Computed values

We ran r²SCAN on Pb₃Au₁₂Sb [Fmm2] and found that its ρ is 15.36 g/cm^3, its average nearest-neighbor distance is 2.856 Å, its lattice parameter along the a axis is 9.111 Å, its lattice parameter b is 11.49 Å, its c-axis length is 12.83 Å and its ⟨dNN⟩ (Pb site, 12-fold coordination) is 3.252 Å.

When V₅S₆ [P3̄1c] is calculated with PBEsol, the ρ is 4.891 g/cm^3, the average nearest-neighbor distance is 2.330 Å, the lattice parameter along the a axis is 5.419 Å, the c-axis length is 11.94 Å and the ⟨dNN⟩ (V site, 6-fold coordination) is 2.355 Å.

Experimentally, Te (hexagonal-rhombohedral, metallic, P3121) has a density of 6.24 g/cm³. When Te [C2/c] is calculated with rev-vdW-DF2, the ρ is 5.790 g/cm^3, the average nearest-neighbor distance is 2.840 Å, the lattice parameter along the a axis is 16.34 Å, the lattice parameter b is 11.02 Å, the c-axis length is 8.672 Å and the β angle of the conventional unit cell is 110.3 degrees.

When CuSc₆TeSe [P6̄2c] is calculated with r²SCAN, the ρ is 4.760 g/cm^3, the average nearest-neighbor distance is 2.828 Å, the lattice parameter along the a axis is 7.639 Å and the c-axis length is 7.453 Å.

When AsS₂ [P3̄m1] is calculated with rev-vdW-DF2, the ρ is 3.818 g/cm^3, the average nearest-neighbor distance is 2.486 Å, the lattice parameter along the a axis is 3.460 Å, the c-axis length is 5.833 Å and the shortest distance between arsenic and a neighbouring atom is 2.486 Å.

When MoNbTa₂Se₈ [Pmm2] is calculated with r²SCAN+rVV10, the ρ is 7.425 g/cm^3, the average nearest-neighbor distance is 2.571 Å, the lattice parameter along the a axis is 3.423 Å, the lattice parameter b is 12.99 Å, the c-axis length is 5.949 Å and the ⟨dNN⟩ (Mo site, 6-fold coordination) is 2.558 Å.

When NbZrGe [P4/nmm] is calculated with r²SCAN, the ρ is 7.615 g/cm^3, the average nearest-neighbor distance is 2.770 Å, the lattice parameter along the a axis is 3.847 Å, the c-axis length is 7.566 Å and the ⟨dNN⟩ (Nb site, 8-fold coordination) is 2.743 Å.

When Al₄Cu₂NiRh [Imm2] is calculated with r²SCAN, the ρ is 6.477 g/cm^3, the average nearest-neighbor distance is 2.530 Å, the lattice parameter along the a axis is 5.869 Å, the lattice parameter b is 5.883 Å and the c-axis length is 11.78 Å.

When NbAlHfN₃ [P3m1] is calculated with r²SCAN, the ρ is 9.087 g/cm^3, the average nearest-neighbor distance is 2.118 Å, the lattice parameter along the a axis is 3.069 Å, the c-axis length is 7.625 Å and the ⟨dNN⟩ (Al site, 6-fold coordination) is 2.094 Å.

We ran rev-vdW-DF2 on Bi4In4Se8TeS3 [Pm] and found that its ρ is 6.515 g/cm^3, its average nearest-neighbor distance is 2.731 Å, its lattice parameter along the a axis is 6.993 Å, its lattice parameter b is 4.121 Å, its c-axis length is 19.09 Å and its β angle of the conventional unit cell is 94.59 degrees.

We ran r²SCAN on Ni3In2Bi [P6/mmm] (P6/mmm order with 33% unlike pairs) and found that its ρ is 9.468 g/cm^3, its average nearest-neighbor distance is 2.655 Å, its lattice parameter along the a axis is 5.325 Å and its c-axis length is 8.780 Å.

When MnCo [P4/mmm] is calculated with PBEsol, the ρ is 9.232 g/cm^3, the average nearest-neighbor distance is 2.431 Å, the lattice parameter along the a axis is 2.431 Å, the c-axis length is 3.467 Å and the ⟨dNN⟩ (Co site, 12-fold coordination) is 2.438 Å.

When Na3InCl6 [R3] is calculated with HSE06, the ρ is 2.580 g/cm^3, the average nearest-neighbor distance is 2.606 Å, the lattice parameter along the a axis is 6.917 Å, the c-axis length is 18.48 Å and the ⟨dNN⟩ (In site, 6-fold coordination) is 2.537 Å.

When CrV₄Si₃ [I4/mcm] is calculated with r²SCAN, the ρ is 5.619 g/cm^3, the average nearest-neighbor distance is 2.421 Å, the lattice parameter along the a axis is 9.285 Å, the c-axis length is 4.663 Å and the ⟨dNN⟩ (V site, 15-fold coordination) is 2.764 Å.

In experiments on CsSb (P212121), the density is 4.58 g/cm³ (X-ray). We ran r²SCAN on CsSb [P21/c] and found that its ρ is 4.406 g/cm^3, its average nearest-neighbor distance is 3.356 Å, its lattice parameter along the a axis is 7.746 Å, its lattice parameter b is 7.418 Å, its c-axis length is 14.52 Å and its β angle of the conventional unit cell is 113.1 degrees.

We ran PBEsol on Heusler FeCo2Ge [Fm-3m] (+2% biaxial strain in the (001) plane) and found that its ρ is 8.969 g/cm^3, its average nearest-neighbor distance is 2.457 Å, its minimum distance from Co to its nearest neighbors is 2.457 Å, its largest Co–ligand distance in the first coordination shell is 2.457 Å and its strain component in the direction normal to (001) is -2.700 %.

When RbSbV2O6 [I-42m] is calculated with r²SCAN, the ρ is 5.902 g/cm^3, the average nearest-neighbor distance is 2.058 Å, the lattice parameter along the a axis is 5.421 Å, the c-axis length is 7.756 Å and the ⟨dNN⟩ (Sb site, 12-fold coordination) is 2.723 Å.

When Sn₂Pd₇CuAu₂ [Cm] is calculated with r²SCAN, the ρ is 12.54 g/cm^3, the average nearest-neighbor distance is 2.717 Å, the lattice parameter along the a axis is 8.038 Å, the lattice parameter b is 7.910 Å, the c-axis length is 6.326 Å and the β angle of the conventional unit cell is 108.6 degrees.

We ran HSE06 on Mg₅ZnSe₄Te₂ [P3m1] and found that its ρ is 3.748 g/cm^3, its average nearest-neighbor distance is 2.595 Å, its lattice parameter along the a axis is 4.292 Å, its c-axis length is 21.05 Å and its ⟨dNN⟩ (Zn site, 3-fold coordination) is 2.576 Å.

We ran r²SCAN on RhV₃Sc₂ [R3̄m] and found that its ρ is 5.854 g/cm^3, its average nearest-neighbor distance is 2.697 Å, its lattice parameter along the a axis is 5.060 Å, its c-axis length is 13.26 Å and its ⟨dNN⟩ (Sc site, 16-fold coordination) is 3.071 Å.

We ran r²SCAN+D3(BJ) on AuS2TaO7 [Cmcm] and found that its ρ is 6.128 g/cm^3, its average nearest-neighbor distance is 1.689 Å, its lattice parameter along the a axis is 10.49 Å, its lattice parameter b is 7.987 Å, its c-axis length is 7.165 Å and its ⟨dNN⟩ (Au site, 4-fold coordination) is 2.428 Å.

When IrY₄Te₃ [I4/mmm] is calculated with r²SCAN, the ρ is 6.894 g/cm^3, the average nearest-neighbor distance is 2.928 Å, the lattice parameter along the a axis is 8.574 Å and the c-axis length is 12.20 Å.

We ran r²SCAN on Sn₂PtNiSr [P4/nmm] and found that its ρ is 8.693 g/cm^3, its average nearest-neighbor distance is 2.787 Å, its lattice parameter along the a axis is 4.571 Å, its c-axis length is 10.59 Å and its ⟨dNN⟩ (Pt site, 5-fold coordination) is 2.702 Å.

We ran PBEsol on MnFe5Cd4 [P4/mmm] (remark: doubtful) and found that its ρ is 9.125 g/cm^3, its average nearest-neighbor distance is 2.634 Å, its lattice parameter along the a axis is 2.742 Å and its c-axis length is 18.97 Å.